Q: What does SevenNet-0 (machine-learned potential) give for CaPdZnGa (R3m)?
A: The elastic constant C44 is 12.87 GPa, the Poisson's ratio (Hill average) is 0.362, the longitudinal speed of sound in a polycrystal is 3.782 km/s, the transverse speed of sound in a polycrystal is 1.760 km/s and the elastic Debye temperature is 214.4 K.